At the r2SCAN level, V_O near the interface of orthorhombic Hf₀.₅Zr₀.₅O₂ with its (100) face on amorphous Al₂O₃ (5.9 Å into the orthorhombic Hf0.5Zr0.5O2 from interface 1, total charge 0, reaction: among the atoms of the O vacancy + H2, a step that breaks Zr-H and Hf-H and forms Hf-H) (remark: one path at one site in one model; the start was held apart, and is no minimum; not checked against measurements) shows an energy of the initial state relative to the neutral site alone and H2 in the gas of -0.34 eV.

According to RPBE, a regular Al-O bond near the interface of Al2SiO5 on GaN(0001) (1.1 Å into the amorphous Al2SiO5 from interface 2, the N face, (000-1), of GaN against Al2SiO5, total charge 0, reaction: Al-O + H2 → Al-H + H-O) (remark: one path at one site in one model; the bonds that change differ from those named; not checked against measurements) has an energy of the initial state relative to the neutral site alone and H2 in the gas of 2.00 eV and an energy of the transition state relative to the neutral site alone and H2 in the gas of 3.14 eV.

According to r2SCAN, an O vacancy in the near-interface region of crystalline monoclinic HfO₂(001) on amorphous SiO₂ (0.8 Å into the monoclinic HfO2 from interface 2, total charge 0, reaction: among the atoms of the O vacancy + H2, a step that forms Hf-H) (remark: one path at one site in one model; the start was held apart, and is no minimum; not checked against measurements) has an energy of the initial state relative to the neutral site alone and H2 in the gas of -0.43 eV.

At the RPBE level, an O vacancy near the interface of SiO₂ on the polar faces of Al₀.₂₅Ga₀.₇₅N (5.9 Å into the amorphous SiO2 from interface 1, the metal face, (0001), of Al0.25Ga0.75N against SiO2, total charge 0, reaction: among the atoms of Si-Si + H2, a step that breaks H-H and forms Si-H and Si-H) (remark: one path at one site in one model; may include a change elsewhere in the stack; the reactants have a lower arrangement; not checked against measurements) shows an energy of the initial state relative to the neutral site alone and H2 in the gas of 0.58 eV.